Compound & Space group & Case & Method & Result \\
\hline
YbGa2P2 & P-3m1 & - & DFT-PBEsol & computed electronic band gap 0.00 eV \\
KNaCdSnS4 & I-4 & I-4 order with 33% unlike pairs & DFT-PBEsol & mean atomic volume 26.5 A^3/atom \\
CuNaSe & P63/mmc & - & PET-OMAD-S (machine-learned potential) & lowest zone-center optical phonon frequency (negative if imaginary) 48.03 cm⁻¹ \\
Cd2HgS2Te & Cm & at 2 GPa & DFT-r2SCAN & computed smallest direct gap 0.519 eV \\
VZrN2 & P3m1 & +2% biaxial strain in the (0001) plane & rSCAN & near-Fermi-level density of states (DOS, window half-width ≈ 0.4 eV) 0.594 states/eV per atom \\
FeYI & P-3m1 & - & vdW-DF2 & magnetic moment per atom 0.36 μ_B/atom \\
TaScMg & I4mm & on the lattice of MgScZr & DFT-r2SCAN & average nearest-neighbor distance 3.069 Å; average distance from the Ta site to its 12 nearest neighbors 3.136 Å \\
Ba3CaSe4 & P4/mmm & - & HSEsol & computed smallest direct gap 2.660 eV \\